When B-V2O5 is calculated with G0W0 from r2SCAN, the smallest direct bandgap in single-shot GW (G₀W₀) with spin–orbit effects is 2.62 eV and the computed direct QP gap minus fundamental QP gap (G_0W_0, SOC included) is 0.16 eV. When monoclinic BiMgVO5 in #14 is calculated with G0W0 from r2SCAN (with r2SCAN's spin-orbit coupling added), the smallest direct bandgap in single-shot GW (G₀W₀) with spin–orbit effects is 5.11 eV and the computed direct QP gap minus fundamental QP gap (G_0W_0, SOC included) is 0.04 eV.